DFT results

formula	space group	case	functional	reticle-induced offset in best focus between two pitches [nm]	dense-line contrast of the mask [%]
SbSc$_2$Te	P6$_3$/mmc	gap: HSE06	Meep, on r2SCAN+rVV10	6.5	95.0